Simulation summary

When Ta₁₀NbV (C2/m) is calculated with rSCAN (remark: doubtful: it includes the strain energy of another functional's geometry), the energy of mixing from Ta5Nb and Ta5V in the P2/m structure is 2.275 meV/atom.